First-principles data

| Formula | Space group | System | Theory | Remark | Result |
|---|---|---|---|---|---|
| Co6SrS8 | R-3, No. 148 | neutral point defect V_S (4-fold site), supercell size: 30 atoms | r2SCAN-L | doubtful: the average over energy may be far from the value at the Fermi level itself, and can even change the other way | N(E) within ~0.4 eV of E_F 0.714 states/eV per atom |
| Ga4CuPt3Ca2 | P-4m2, No. 115 | point defect Sc_Ca, 1/8 substitution | DFT (r2SCAN) | - | N(E) within ~0.4 eV of E_F 0.467 states/eV per atom |
| Au2Ag5Al | Pbam | neutral Al-on-Ag antisite (site 1 of 3), 32-atom cell, from the pure elements | hybrid DFT (HSE06) | doubtful: it includes the strain energy of another functional's geometry | E_f -0.23 eV |
| AgCaGe2 | Pnma, No. 62 | point defect Y_Ca, 1/8 substitution | r2SCAN+SOC | - | N(E) within ~0.4 eV of E_F 0.245 states/eV per atom |
| copper(III) oxide | Fdd2, No. 43 | - | hybrid DFT (HSE06) | - | calculated min. direct gap 1.677 eV |
| Cu6Ni4RuCo | Cm, No. 8 | - | HSE12s | doubtful | magnetization M 0.64 μ_B/atom |
| CrRh3 | Pm-3m | - | vdW-DF2 | - | N(E) within ~0.4 eV of E_F 1.350 states/eV per atom; spin polarization near the Fermi level 27.19 %; largest local spin magnetic moment μ_spin 2.878 Bohr magnetons |
| ZnGa2SnN4 | Pmm2 | neutral Ga vacancy, 32-atom cell | DFT (PBEsol) | doubtful: the moment doesn't fit the electron count, so bands are partly filled on this k-mesh | net spin magnetic moment per cell 2.107 Bohr magnetons; largest local spin magnetic moment μ_spin 0.625 Bohr magnetons |
| Sc2Ir | Fd-3m | W substituting for Sc (6-fold site), 1 in 16 | DFT-LDA | - | N(E) within ~0.4 eV of E_F 0.828 states/eV per atom |
| zinc metasilicate ilmenite | - | point defect Ge_Si, 7.14% Ge-doped | hybrid DFT (HSE06) | - | calculated largest energy gap near the Fermi level 5.778 eV; calculated E_gap (HOMO-LUMO) 5.778 eV |
| Sb4S2SeTe3 | Cm | sheet, 1 layer | GAM | - | calculated min. direct gap 1.140 eV |
| NiPt | P3m1 | (11-20) surface, 8.0 Å film | DFT-LDA | - | magnetization M 0.53 μ_B/atom |